Calculated properties

Task: estimate the DFT-PBEsol result for zinc blende GaN co-doped with 12.5% Li and 25% Hf on the cation sites (cell and ions relaxed to zero stress, single Ga$_{30}$Hf$_{12}$Li$_6$N$_{48}$ SQS cell) (remark: not checked against measurements).
Answer: energy relative to the wurtzite phase 94.6 meV per formula unit

Q: What does r²SCAN on r²SCAN+rVV10 geometries give for a C atom (in CO; bonded to O, and to 3 Co of the surface) of the adsorbed product of the step Mo(CO)6 → Mo(CO)5* + CO* on clean Co(0001) (surface coverage 1.19 nm⁻²) (remark: the product may have lower forms)?
A: The Bader charge of C (ground state) is 0.59 e, the Bader charge of C (with the core hole, counting its charge) is -0.07 e, the local spin moment of C (ground state) is -0.05 μB, the local spin moment of C (with the core hole) is -0.14 μB and the adsorbate's gain of Bader electrons with the core hole (which overstates the charge transfer) is 1.13.